transition-state theory on rev-vdW-DF2//r2SCAN+rVV10 predicts that bis(ethylcyclopentadienyl)ruthenium adsorbed on a full inhibitor layer of 1,2,4-triazole (bound by triazole + OH* → C2H2N3* + H2O; 3.4 per nm²), less one molecule per cell, on a-SiO$_2$ (4.1 OH/nm²) (simulation cell cross-section 1.45 nm²) (remark: not checked against measurements; one patch of a glass that a learned potential made; the slab has a lower form; with estimated vibrations) has an Arrhenius activation energy of molecular desorption at 250 °C of 0.74 eV, a base-10 logarithm of the rate constant for desorption of the intact molecule in s⁻¹ at 150 °C of 9.4, a base-10 logarithm of the rate constant for desorption of the intact molecule in s⁻¹ at 250 °C of 11.1 and a base-10 logarithm of the rate constant for desorption of the intact molecule in s⁻¹ at 350 °C of 12.2.